Formula & Method & Remark & Result \\
\hline
MgF$_{2}$(101) [P4$_{2}$/mnm]/InPO$_{4}$(010) [Cmcm] junction & r²SCAN+rVV10 & - & W$_{sep}$ 0.787 J/m^2; minimum interfacial distance 2.03 Å; interface dipole barrier -1.09 eV \\
CrB(010) [Cmcm]/MgO(100) [Fm$\bar{3}$m] junction & r²SCAN+rVV10 & this method failed a lab check: work of separation & W$_{sep}$ 3.11 J/m^2 \\
Pt(111) [Fm$\bar{3}$m]/Cu$_{3}$Al(001) [Pmmn] junction, lattice match 2 & r²SCAN+rVV10 & - & W$_{sep}$ 4.03 J/m^2; minimum interfacial distance 2.35 Å; work function of Pt minus that of Cu$_{3}$Al 1.35 eV \\
Mg(0001) [P6$_{3}$/mmc]/Sb(0001) [R$\bar{3}$m] junction & r²SCAN+rVV10 & - & W$_{sep}$ 0.632 J/m^2; minimum interfacial distance 2.85 Å; work function of Mg minus that of Sb -0.398 eV \\
HgCdTe$_{2}$(100) [P$\bar{4}$m2] [zincblende (110)]/GeAsSe(001) [Pnna] junction & r²SCAN+rVV10 & - & W$_{sep}$ 0.172 J/m^2; minimum interfacial distance 3.50 Å; interface dipole barrier -0.0225 eV \\
F-43m CdS(110) on Pm-3m BaZrO3(110) & r²SCAN+rVV10 & - & W$_{sep}$ 1.18 J/m^2; minimum interfacial distance 2.43 Å; interface dipole barrier 0.954 eV \\
SrSe(100) [Fm$\bar{3}$m]/Te(10$\bar{1}$0) [P3$_{1}$21] junction & r²SCAN+rVV10 & - & W$_{sep}$ 0.382 J/m^2; minimum interfacial distance 3.14 Å; interface dipole barrier -0.575 eV \\
Ti(0001) [P6$_{3}$/mmc]/CuAlSe$_{2}$(103) [I$\bar{4}$2d] junction & r²SCAN+rVV10 & this method failed a lab check: work of separation & W$_{sep}$ 2.71 J/m^2 \\
PdTe$_{2}$(0001) [P$\bar{3}$m1]/WSe$_{2}$(0001) [P6$_{3}$/mmc] junction & r²SCAN+rVV10 & this method failed a lab check: work of separation & W$_{sep}$ 0.311 J/m^2 \\
NaCl(100) [Fm$\bar{3}$m]/BaO$_{2}$(001) [I4/mmm] junction & r²SCAN+rVV10 & - & W$_{sep}$ 0.692 J/m^2; minimum interfacial distance 2.34 Å; interface dipole barrier 0.348 eV \\
P42/mnm TiO2(101) on R-3m MgB9N(0001) & r²SCAN+rVV10 & - & W$_{sep}$ 1.83 J/m^2; minimum interfacial distance 1.41 Å; interface dipole barrier 0.313 eV \\
R-3c RhF3(01-12) on R-3c Al2O3(01-12) & r²SCAN+rVV10 & - & W$_{sep}$ 1.77 J/m^2; minimum interfacial distance 1.72 Å; interface dipole barrier 2.19 eV \\
PtSi(100) [Pnma]/ZnS(110) [F$\bar{4}$3m] junction & r²SCAN+rVV10 & this method failed a lab check: work of separation & W$_{sep}$ 0.922 J/m^2 \\
ZrN(100) [Fm$\bar{3}$m]/LaCd(100) [Pm$\bar{3}$m] junction, lattice match 2 & r²SCAN+rVV10 & - & W$_{sep}$ 1.59 J/m^2; minimum interfacial distance 2.65 Å; work function of ZrN minus that of LaCd -0.643 eV \\
P63mc AlN(11-20) on I-42d CuBS2(101) & r²SCAN+rVV10 & - & W$_{sep}$ 1.33 J/m^2; minimum interfacial distance 1.95 Å; interface dipole barrier -0.536 eV \\
Au(111) [Fm$\bar{3}$m]/Ag$_{3}$Sn(100) [Pmmn] junction & r²SCAN+rVV10 & - & W$_{sep}$ 2.32 J/m^2; minimum interfacial distance 2.84 Å; work function of Au minus that of Ag$_{3}$Sn 0.507 eV \\
SrO(100) [Fm$\bar{3}$m]/Sr$_{2}$Si(001) [Pnma] junction & r²SCAN+rVV10 & - & W$_{sep}$ 0.575 J/m^2; minimum interfacial distance 2.47 Å; interface dipole barrier -1.41 eV \\
RuB$_{2}$(110) [Pmmn]/SrSnO$_{3}$(001) [Pnma] junction & r²SCAN+rVV10 & this method failed a lab check: work of separation & W$_{sep}$ 2.84 J/m^2 \\
WSe$_{2}$(0001) [P6$_{3}$/mmc]/ScAlN$_{2}$(010) [Pmc2$_{1}$] [wurtzite (10-10)] junction, lattice match 2 & r²SCAN+rVV10 & - & W$_{sep}$ 0.679 J/m^2; minimum interfacial distance 2.89 Å; interface dipole barrier 0.483 eV \\
WSe$_{2}$(0001) [P6$_{3}$/mmc]/AuI(001) [P4$_{2}$/ncm] junction & r²SCAN+rVV10 & - & W$_{sep}$ 0.251 J/m^2; minimum interfacial distance 3.56 Å; interface dipole barrier 0.0446 eV \\
W(110) [Im$\bar{3}$m]/HoMg(110) [Pm$\bar{3}$m] junction & r²SCAN+rVV10 & - & W$_{sep}$ 3.32 J/m^2; minimum interfacial distance 2.79 Å; work function of W minus that of HoMg 1.32 eV \\
Fm-3m TiN(100) on Ccce AuSn4(010) & r²SCAN+rVV10 & - & W$_{sep}$ 0.996 J/m^2; minimum interfacial distance 2.86 Å; work function of TiN minus that of AuSn$_{4}$ -1.53 eV \\
MnAs(10$\bar{1}$0) [P6$_{3}$/mmc]/BN(0001) [P6$_{3}$/mmc] junction & r²SCAN+rVV10 & this method failed a lab check: work of separation & W$_{sep}$ 0.299 J/m^2 \\
Fm-3m Ir(111) on P63/mmc Ru(0001) & r²SCAN+rVV10 & - & W$_{sep}$ 6.30 J/m^2; minimum interfacial distance 2.66 Å; work function of Ir minus that of Ru 0.502 eV \\
CaF$_{2}$(110) [Fm$\bar{3}$m]/GaAs(110) [F$\bar{4}$3m] junction & r²SCAN+rVV10 & - & W$_{sep}$ 0.753 J/m^2; minimum interfacial distance 2.03 Å; interface dipole barrier -2.03 eV \\
Pnma CaTiO3(001) on F-43m GaAs(110) & r²SCAN+rVV10 & - & W$_{sep}$ 1.24 J/m^2; minimum interfacial distance 1.97 Å; interface dipole barrier -1.74 eV \\
PdSi(101) [Pnma]/NaI(110) [Fm$\bar{3}$m] junction, lattice match 2 & r²SCAN+rVV10 & this method failed a lab check: work of separation & W$_{sep}$ 0.485 J/m^2 \\
Sm(0001) [P6$_{3}$/mmc]/BP(110) [F$\bar{4}$3m] junction & r²SCAN+rVV10 & this method failed a lab check: work of separation & W$_{sep}$ 2.85 J/m^2 \\
P-6m2 WC(10-10) on Pm-3m Ti3InN(110), fit 2 & r²SCAN+rVV10 & - & W$_{sep}$ 5.29 J/m^2; minimum interfacial distance 2.07 Å; work function of WC minus that of Ti$_{3}$InN 2.01 eV \\
Pt(110) [Fm$\bar{3}$m]/Pb$_{2}$ZrTiO$_{6}$(110) [I4mm] [perovskite (100)] junction & r²SCAN+rVV10 & this method failed a lab check: work of separation & W$_{sep}$ 1.69 J/m^2 \\
Im-3m Ta(110) on Pmc21 AlGaN2(100) [wurtzite (11-20)], fit 2 & r²SCAN+rVV10 & this method failed a lab check: work of separation & W$_{sep}$ 3.16 J/m^2 \\
Li$_{2}$Te(110) [Fm$\bar{3}$m]/YNiSb(110) [F$\bar{4}$3m] junction & r²SCAN+rVV10 & - & W$_{sep}$ 1.28 J/m^2; minimum interfacial distance 2.75 Å; interface dipole barrier -0.562 eV \\